DFT results

With r2SCAN and r2SCAN+rVV10, we obtain for MgAl2Te4 [#121] an electronic permittivity of 6.39, an ionic permittivity of 2.22, a refractive index of 2.53, a birefringence of 0.073, a reflectance below the gap of 0.188 and an electronic polarisability of 34.3 Å³ per formula unit.
With r²SCAN, we obtain for CaBi2SnO6 [#146] a strongest infrared line of 287 cm-1, a strongest infrared line's intensity of 1725 km/mol, a total infrared intensity of 9335 km/mol and a highest polar longitudinal frequency of 622 cm-1.